Calculated properties

CH₃ adsorbed on the Al/Ru-terminated RuAl(110) surface
functional: r2SCAN+rVV10//rev-vdW-DF2
remark: the same calculation in rev-vdW-DF2 missed its lab check; the slab's lower magnetic state isn't used
adsorption energy (negative if bound): -2.17 eV
formation energy (against CH4(g) and H2(g)): 0.18 eV

Si₀.₅Ge₀.₅(100)-(2×1) with one H per dimer atom plus 1.6 additional O per nm², recoil ejection of SiO2 from the surface, kick along the outward normal to the group SiO2 as a whole with ligands that it shared with its neighbours, which has 1 Si-Si, 1 Si-Ge and 2 O-Si bonds to the surface and whose Si lies 2.70 Å below the highest atom, 1.22 nm² cell at 0 K, one trajectory after a recoil of 13.35 eV, the departing fragment being the kicked atoms with any ligands that hung on them, less any that have broken away
functional: r2SCAN molecular dynamics
force pulling the departing fragment back (at 102.41 fs): 0.50 eV/Å
force pulling the departing fragment back (at 127.91 fs): 0.06 eV/Å
force pulling the departing fragment back (at 160.91 fs): 2.01 eV/Å
force pulling the departing fragment back (at 220.91 fs): -0.01 eV/Å
force pulling the departing fragment back (at 222.41 fs): 0.00 eV/Å
force pulling the departing fragment back (at 223.91 fs): 0.03 eV/Å

diamond (carbon), tin–beryllium defect pair (Sn_C–Be_C), most favourable atomic arrangement for each defect charge
functional: r2SCAN meta-GGA
relaxation volume (charge 0): 16.2 Å³
slope of the formation energy with tensile biaxial strain in the (001) plane (charge 0): -812 meV/%
slope of the formation energy with tensile strain under uniaxial stress along [110] (charge 0, minimum over orientations): -514 meV/%
slope of the formation energy with tensile strain under uniaxial stress along [110] (charge 0, maximum over orientations): -287 meV/%

Ge(100)-(2×1) with every dimer capped by one OH and one H, the OH groups aligned on one side of the row, surface O atom (bonded to H, and to Si of the adsorbate; accepting an H bond from O; 0.4 Å above the adsorbate-free surface's top heavy atom) beside reacted Si2H6 (split into H3OSi (with OH from the slab, on Ge) and H4Si (with no bond to the surface)), coverage = 0.78/nm2
functional: r2SCAN on r2SCAN+rVV10 geometries
remark: other products may be lower
Bader charge of O (ground state): -1.45 e
Bader charge of O (with the core hole, counting its charge): -0.90 e

GaAs (110) surface, bare before adsorption, with 13.3 × 10¹⁴ O atoms/cm² adsorbed, 1.35 nm² supercell
functional: r2SCAN+rVV10
remark: a rebuilt layer, which a real surface needn't reach; this method missed its lab check on level shifts
highest occupied level of the slab's upper half (relative to vacuum): -6.14 eV
lowest unoccupied level of the slab's upper half (relative to vacuum): -3.96 eV

amorphous SiO2 with 4.1 OH per nm², band of the O-H stretch of weakly hydrogen-bonded OH bonded to Si (mixed with the O-H stretch of hydrogen-bonded OH bonded to Si; one mode per cell) at the reacting site before the step O-H* + O-Si(nPr)Cl2* → (O)2Si(nPr)Cl* + HCl (earlier: Si(nPr)Cl3 binds at O-H and loses Cl as HCl), 1.5 nm² cell
functional: r2SCAN+rVV10
remark: one small patch, and a learned potential made the glass
mean length of the stretching bonds: 0.965 Å
Cartesian force constant between the bond's two atoms (along the bond): 47.3 eV/Å²
hydrogen-bond length from H to Cl: 2.32 Å

a regular O atom near the interface of Al2O3 on As-terminated In0.5Ga0.5As(001), 1.0 Å into the amorphous Al2O3 from interface 1, the upper As-terminated (001) face of In0.5Ga0.5As against Al2O3, total charge +1, reaction: H in a bond of the channel → H on the interface's O
functional: HSE06 hybrid DFT
remark: one path at one site in one model; not checked against measurements
forward barrier: 0.70 eV
reverse barrier: 0.51 eV
reaction energy (final less initial state): 0.19 eV

beta-trisilicon tetranitride in P6₃/m, rhodium in an interstitial position, charge 0, spin 1/2, about C1 symmetry, nucleus: Si with 4 N at 1.74 to 1.76 Å, 2.52 Å from the atom with the most spin
functional: r2SCAN on HSE06 geometries
net spin on the atom (in its Voronoi cell): -0.009 electrons

MgO (magnesium monoxide) in Fm-3m, lithium–gallium defect pair (Li_Mg–Ga_Mg), most favourable atomic arrangement for each defect charge
functional: HSEsol
remark: the pair may not be bound; not checked against measurements
lowest principal value of the elastic dipole (positive if it expands the crystal) (charge -2, Fermi level at the valence band top): 16.2 eV
middle principal value of the elastic dipole (positive if it expands the crystal) (charge -2, Fermi level at the valence band top): 17.1 eV
highest principal value of the elastic dipole (positive if it expands the crystal) (charge -2, Fermi level at the valence band top): 17.8 eV

gaseous ZnHCl, name: chlorohydridozinc
functional: binary-encounter-Bethe (BEB) theory on Hartree-Fock orbitals with an ωB97M-V threshold
remark: this method missed its lab check
peak total electron-impact ionization cross section: 6.54 Å²

amorphous phase of In-Ga-Zn-O with 10:1:1 cation stoichiometry, O atom (bonded to 3 In and 1 Zn at 1.95 to 2.56 Å), quenched, defect-free, sample ID 7
functional: HSE06 on r2SCAN geometries
remark: such values missed their lab check; a learned potential made the glass
quadrupole coupling C_Q of ¹⁷O: 2.12 MHz

wurtzite Al₀.₆₇Sc₀.₃₃N(0001) thin-film capacitor with its top and bottom Pt(111) electrodes shorted together, N = 8 cation planes, ordered alloy, minority cation in zigzag chains, fcc Pt strained to the film, abrupt monodomain model, Ti monolayer substituted for the interfacial electrode plane at the top, polarization directed toward the bottom interface
functional: r2SCAN+rVV10
remark: not checked against measurements; an electrode reconstructed
out-of-plane zero-field polarization of the structure in the film's middle (counted from the layered hexagonal structure): 114.7 μC/cm²
electric displacement field in the film's middle: 119.6 μC/cm²
out-of-plane strain in the film's middle (relative to the bulk at the same in-plane lattice): 1.0 %

a-SiO₂/a-InGaZnO₄ stack (model 2), O atom (bonded to 1 H at 0.97 Å, 1 Ga at 1.98 Å, 1 Zn at 2.22 Å and 1 In at 2.24 Å; bonded to the added H; 3.1 Å into the amorphous InGaZnO4 from the interface) at Mg on Ga's site with added H (charge 0; 3.3 Å into the amorphous InGaZnO4 from the interface) in a stack
functional: HSE06 hybrid DFT
remark: one small model of the interface
intrinsic-atomic-orbital (IAO) charge of O (ground state): -0.80 e

reaction in which OH⁻, accompanied by N(CH₃)₄⁺, splits the Si–N bond of the silicon nitride model fragment Si(NHSiH₃)(NH₂)₂-NHSiH₃ in an aqueous medium, with 3 extra water molecules treated explicitly, 1 mol L⁻¹ preassembled etchant, via an associative pathway
functional: LC-ωPBE-D3(BJ)/SMD//B3LYP-D4
remark: this method missed its lab check
Gibbs energy of the reactant complex relative to the separated reactants (25 °C): 26.8 kJ/mol
Gibbs energy of the first transition state relative to the separated reactants (Si-O forms, 25 °C): 51.7 kJ/mol
Gibbs energy of the first intermediate relative to the separated reactants (adduct, 25 °C): 25.3 kJ/mol
Gibbs energy of the second transition state relative to the separated reactants (H transfer, 25 °C): 52.5 kJ/mol
Gibbs energy of the second intermediate relative to the separated reactants (adduct, 25 °C): 51.1 kJ/mol
Gibbs energy of the third intermediate relative to the separated reactants (adduct, 25 °C): 45.6 kJ/mol

amorphous phase of In-Ga-Zn-O with 1:4:1 cation stoichiometry, O atom (bonded to 3 Ga and 1 Zn; to 2 Ga and 1 Zn without the defect; 3.40 Å from the defect) at an O vacancy holding two H (charge +2; as one H on metal and a hydroxyl; the missing O was bonded to 1 In, 1 Ga and 1 Zn; nearest metals Ga at 2.0 Å, In at 2.2 Å, Zn at 2.2 Å, Ga at 3.2 Å and Ga at 3.8 Å)
functional: r2SCAN meta-GGA
remark: not checked against measurements; a learned potential made the glass; without the cell's charged background, about 0.2 eV higher per unit of positive charge; with the core hole its sign may differ
initial-state O 1s binding-energy shift (relative to its element's mean in the defect-free film): 0.70 eV
initial-state O 1s binding-energy shift (relative to the same atom without the defect): 0.52 eV

vitreous HfSiO₄, reaction Hf-O + HBr → Hf-Br + H-O of one molecule with one Hf-O bond, attack on Hf bonded to 6 O, cleaving one typical 2.02 Å bond to O that links 3 Hf, at 113° and 147° to that bond
functional: r2SCAN+rVV10
remark: this method missed its lab check on reaction energies; a learned potential made the glass; other bonds change too; the search is unsure in glasses with a metal; the molecule splits at another bond first; the attacked bond doesn't fully break
free energy of reaction (each gas at 1 bar, 25 °C): 1.52 eV
free energy of reaction (each gas at 1 bar, 400 °C): 2.13 eV
free energy of reaction (each gas at 1 bar, 900 °C): 2.94 eV